Calculated properties

When α-Ta is calculated with DFT-PBE, the density of states within about 0.2 eV of the Fermi energy is 1.304 states/eV per atom and the mean Fermi velocity ⟨vF⟩ is 6.135 10⁵ m/s.

We ran BLYP on wilkmanite (Ni3Se4) (space group C2/m, no. 12) ((010) plane strained biaxially by +1.5%) and found that its density of states within about 0.2 eV of the Fermi energy is 0.721 states/eV per atom, its elastic strain energy is 2.925 meV/atom and its mean biaxial stress (tension positive) is 1.384 GPa.